rev-vdW-DF2//r²SCAN+rVV10 run on SnF₄(001), reaction Sn* + 4 F* + 3 Htfac(g) → Sn vacancy + SnF(tfac)3(g) + 3 HF(g) (tfac = trifluoroacetylacetonate) at a top Sn atom (originally bonded to 6 F), cell area 1.65 nm² (remark: r2SCAN+rVV10 missed its lab check on which materials etch) finished: overall reaction energy per atom removed = 3.17 eV
r2SCAN run on HfZrO₄ (Pc), Nᵢ defect, total magnetic moment 0 μB for q = +1 and 1 μB for q = 0 (remark: this method missed its lab check) finished: (+/0) thermodynamic transition level above the valence band edge = 1.34 eV, (+/0) thermodynamic transition level below the conduction band edge = 3.12 eV
HSE06-D3//r²SCAN+rVV10 run on Mo(CO)6 adsorbed on Si(100)-(2×1), with one NH2 and one H on each dimer, and every NH2 on the same side of the row, coverage 0.85 per nm², intact (remark: not checked against measurements) finished: E_slab+ads − E_slab − E_ads,free = -0.60 eV
r²SCAN + transition-state theory run on H interstitial in low-density amorphous InGaZnO₄ (5.24 g/cm³), N = 168 atoms, sample 8 (remark: a learned potential made the glass; the activation energy is too high, to judge by measurements) finished: common logarithm of the defect's diffusion coefficient in cm² s⁻¹, charge state +1, 100 °C = -18.4, common logarithm of the defect's diffusion coefficient in cm² s⁻¹, charge state +1, 200 °C = -15.1, common logarithm of the defect's diffusion coefficient in cm² s⁻¹, charge state +1, 300 °C = -13.0, common logarithm of the defect's diffusion coefficient in cm² s⁻¹, charge state +1, 400 °C = -11.5
r2SCAN run on substitutional S at the N dangling-bond site (two Si neighbours) close to the Si₃N₄/GaN polar-face interfaces, depth 2.7 Å in a-Si₃N₄ from interface 1 with the Ga face (0001) of GaN (remark: one site in one model; shallow levels aren't counted) finished: stable charge state at the VBM of GaN = 2 e, favored charge state under n-type-limit conditions, EF = EC of GaN = 0.00 e
HSE06 run on bixbyite In₂O₃, Nᵢ defect, total magnetic moment 0 μB for q = +3 and 1 μB for q = +2 (remark: the host also self-traps holes; from an extrapolated curve; such barriers missed their lab check, and real ones can be far lower) finished: hole capture barrier from Marcus theory (initial charge state +2) = 0.04 eV
transition-state theory with Eckart tunneling on r²SCAN-D4//ωB97X-D3(BJ) run on the gas-phase reaction Ru(cyclo[CHCHCHCHN])(EtCp) + Si(NH2)4 → Ru(cyclo[CHCHCHCHN])(NH2) + Si(NH2)3(cyclo[C(CH2CH3)CHCHCHCH]), second reactant: a molecular model of an amino group; surface modeled: silicon nitride (remark: not checked against measurements) finished: log10 of the high-pressure-limit rate constant (cm³ molecule⁻¹ s⁻¹) at 100 °C = -56.1, log10 of the high-pressure-limit rate constant (cm³ molecule⁻¹ s⁻¹) at 200 °C = -45.8, log10 of the high-pressure-limit rate constant (cm³ molecule⁻¹ s⁻¹) at 300 °C = -39.4, log10 of the high-pressure-limit rate constant (cm³ molecule⁻¹ s⁻¹) at 400 °C = -35.8
HSE06 run on interstitial H near the Si₂N₂O/Si(001) interface, interface 1, 8.4 Å deep in Si, 2 bonded Si neighbours when charged +1, 1 when charged -1 (remark: one site in one model; this method missed its lab check) finished: effective correlation energy U_eff at charge state 0 = -0.28 eV